Simulation summary

r²SCAN gives Nb3Fe8Zn in P3m1 a theoretical band gap of 0.0 eV.
Measurements on YNbO4 (C2/c) find an optical gap of 4.3 eV (luminescence excitation spectrum). HSE predicts that YNbO4 in No. 13 has a theoretical band gap of 5.0 eV.
Experiment gives AlPO4 (phase not stated) an optical gap of 8.1 eV. HSE predicts that AlPO4 in No. 84 has a theoretical band gap of 7.3 eV.
r2SCAN+rVV10 gives La2FeRhTe6 in No. 31 a theoretical band gap of 0.0 eV.
r²SCAN predicts that Sc4CS3 in No. 58 has a theoretical band gap of 0.0 eV.
r2SCAN+rVV10 gives NdAlBi2 in No. 20 (remark: 4f levels left out) a theoretical band gap of 0.0 eV.
rev-vdW-DF2 predicts that AcInTe2 in No. 141 has a theoretical band gap of 0.5 eV.
HSE predicts that Be13Si3B6C2 in P-4m2 has a theoretical band gap of 0.6 eV.